r2SCAN+rVV10 gives La<sub>4</sub>Y<sub>3</sub>MgTe<sub>8</sub> (space group R-3m) an electronic density of states N(E<sub>F</sub>) with SO coupling of 0.63 per eV per atom.